DFT results

[r2SCAN+rVV10] Mo₃Te₃Tl (space group P6₃/m, no. 176): CIELAB lightness L* = 74, redness (a*) = 0.00, b* = -1, CIELAB chroma C* = 1
[r2SCAN shifted to the HSE06 gap] YRhTeO6 (space group P-31c): long-wavelength refractive index = 2.06, electronic contribution to the dielectric constant = 4.24, n at 589 nm = 2.11, double refraction at long wavelengths = 0.150, 589 nm birefringence = 0.170, Abbe number = 29
[r²SCAN] AgPd₃Sr₄ (space group Pmm2, no. 25): silver electric field gradient (Vzz) = 8.36 ×10²¹ V/m², EFG asymmetry (Ag) = 0.36
[r²SCAN] Au₈Pd₃ (space group C2/m, no. 12): Pd 4d orbital occupancy per atom = 9.5, EF-referenced center of mass of the occupied Pd 4d partial DOS = -2.14 eV, Au 5d orbital occupancy per atom = 9.7, EF-referenced center of mass of the occupied Au 5d partial DOS = -4.15 eV